DFT results

Crystal  Space group  Case  Theory  ⁵⁷Fe isomer shift [mm/s]
HfFe4Si2  #58  element: Fe  r2SCAN, calibrated  0.06